Ba2ThAg2Se5 (C2/m)
functional: r²SCAN+SOC
hole mass (harmonic mean over directions): 0.582 m_e

Y2CaSe4 (Imma)
functional: r²SCAN+rVV10
hole mass (harmonic mean over directions): 0.651 m_e

ZnCaP (C2/m)
functional: r2SCAN
hole mass (harmonic mean over directions): 0.888 m_e

CoZnTe2O6 (P21/c)
functional: rev-vdW-DF2
remark: doubtful
hole mass (harmonic mean over directions): 7.633 m_e

CsBrClF (P63mc)
functional: r2SCAN
remark: doubtful
hole mass (harmonic mean over directions): 4.715 m_e

La2GeI2 (R-3m), free-standing 2D crystal, 2-layer
functional: r²SCAN+D3(BJ)
remark: doubtful
hole mass (harmonic mean over directions): 0.432 m_e

BaSb2B2O7 (R32)
functional: PBEsol+D3(BJ)
hole mass (harmonic mean over directions): 1.068 m_e

Cd2SnS4 (I-4)
functional: HLE16
remark: doubtful
hole mass (harmonic mean over directions): 0.900 m_e

In4Se3S (Pm), free-standing 2D crystal, 1 monolayer
functional: rVV10
hole mass (harmonic mean over directions): 3.960 m_e

Cs2KCr3Te6 (C2/m)
functional: r²SCAN+rVV10
hole mass (harmonic mean over directions): 0.399 m_e
largest spin moment on one atom: 3.401 μB

Cd2Pb3S5 (C2/m)
functional: PBEsol
hole mass (harmonic mean over directions): 0.256 m_e

GeBiSbSe4 (Pm)
functional: LDA
remark: doubtful: the gap is so narrow that the bands may be inverted
hole mass (harmonic mean over directions): 0.304 m_e

CdZnS2 (Pm)
functional: PBEsol
hole mass (harmonic mean over directions): 0.361 m_e
energy of mixing from CdS and ZnS in the R3m structure: 12.32 meV/atom

NaSr3Sb2H (Immm)
functional: r2SCAN
hole mass (harmonic mean over directions): 0.339 m_e

Cs4N6BrCl (Cmmm)
functional: mTASK
remark: doubtful
hole mass (harmonic mean over directions): 3.985 m_e

ZnSnSSe (P3m1), free-standing 2D crystal, 2-layer
functional: r²SCAN+rVV10
hole mass (harmonic mean over directions): 2.171 m_e

SnZn2Y4SiN8 (Cm)
functional: r2SCAN
hole mass (harmonic mean over directions): 2.133 m_e

ZnMgHgBe3Te6 (Cm)
functional: r2SCAN
hole mass (harmonic mean over directions): 0.459 m_e
energy of mixing from Be3HgZn2Te6 and Be3HgMg2Te6 in the P3m1 structure: 3.478 meV/atom

Sn6Se11S (Cm)
functional: rev-vdW-DF2
remark: doubtful
hole mass (harmonic mean over directions): 0.840 m_e

CaSn2S5 (Pmmn), sheet, 1 layer
functional: r²SCAN+D3(BJ)
hole mass (harmonic mean over directions): 0.683 m_e

ZrSnO3 (R-3), free-standing 2D crystal, 2-layer
functional: LDA
hole mass (harmonic mean over directions): 0.755 m_e

ilmenite-type MnNaCl3
functional: LDA
remark: doubtful
hole mass (harmonic mean over directions): 3.853 m_e

WMoBi4O12 (Cm)
functional: LDA
remark: doubtful
hole mass (harmonic mean over directions): 2.071 m_e

SrLaAgSe3 (P21/m)
functional: r2SCAN
hole mass (harmonic mean over directions): 0.554 m_e

MgBiS2Br (C2/m)
functional: r2SCAN
hole mass (harmonic mean over directions): 1.445 m_e

ScTl5S4 (C2/m), sheet, 2 layers
functional: rVV10
remark: doubtful: the cells may differ in a second way, such as a distortion that only some of them made, so their differences needn't come from the stated change
hole mass (harmonic mean over directions): 0.376 m_e

In2Ca2S5 (P-3m1), free-standing 2D crystal, 2-layer
functional: mTASK
hole mass (harmonic mean over directions): 0.658 m_e

ScOBr (Pmmn)
functional: HSEsol
remark: doubtful
hole mass (harmonic mean over directions): 1.486 m_e

Ca5SrO6 (C2/m)
functional: PBEsol
hole mass (harmonic mean over directions): 0.824 m_e
shear modulus (Hill average): 74.78 GPa
Young's modulus (Hill average): 183.1 GPa
Poisson's ratio (Hill average): 0.224
longitudinal speed of sound in a polycrystal: 7.469 km/s

BeMgC (F-43m)
functional: WC
hole mass (harmonic mean over directions): 0.411 m_e
energy of mixing from Mg2C and Be2C in the Fm-3m structure: 230.8 meV/atom

HgPF6Br (P1), sheet, 2 layers
functional: GLLB-SC
remark: doubtful
hole mass (harmonic mean over directions): 0.890 m_e

orthorhombic SiP2 (Pnma), free-standing 2D crystal, 1 monolayer
functional: r²SCAN+rVV10
hole mass (harmonic mean over directions): 1.617 m_e